DFT results

compound  symmetry  case  method  remark  result
rhodium(III) sulfide (0 1 0) surface  Pbcn  8.9 Å film  PBEsol  -  work function Φ 5.56 eV
TiCu2  Fd-3m  vanadium incorporated on the Ti sublattice, 1 in 8  PBEsol+DMFT  -  maximum dynamically screened moment of a d shell in the paramagnetic state 3.175 Bohr magnetons; largest instantaneous d-shell magnetic moment 3.408 Bohr magnetons
CaBi  P4/mmm  -  HISS  -  density of states within about 0.4 eV of the Fermi energy 0.271 states/eV per atom
HgZn3Se4  P3m1  (11-20) surface, 4.1 Å film  HSE06  -  ionization potential (IP) 6.49 eV
RuPt2Al4 (11-20) surface  R-3m  10.5 Å film  HSE12s+SOC  -  density of states within about 0.2 eV of the Fermi energy 0.327 states/eV per atom
K2CaSn2S4  C2/m  -  PBEsol  -  atomic volume 30.0 Å3/atom
Mg2Cd4Se5Te  P1  As incorporated on the Se sublattice (As_Se) (site 5 of 5), 1 in 20  MACE-MPA-0 (machine-learned potential)  -  ΔE_sub 1.38 eV
ordered Ge0.75Si0.25  Pmmn  neutral Ge vacancy (V_Ge) (next to 3 Ge and 1 Si), 32-atom cell, Si-rich  r2SCAN+rVV10  doubtful: it includes the strain energy of another functional's geometry  E_form 3.37 eV
Ag2Te2Se  P-1  Mn incorporated on the Ag sublattice (Mn_Ag) (next to 3 Ag and 5 Te), 1 in 12  HSE06  doubtful: it includes the strain energy of another functional's geometry  ΔE_sub -1.41 eV
HfTiSn  P-62m  -  MACE-MPA-0 (machine-learned potential)  -  atomic volume 20.4 Å3/atom
Ag8In3 (1 1 0) surface  C2/m  3.7 Å film  BEEF-vdW  -  work function Φ 4.26 eV
theta-Al2Cu  -  -  LAK  -  density of states within about 0.4 eV of the Fermi energy 0.326 states/eV per atom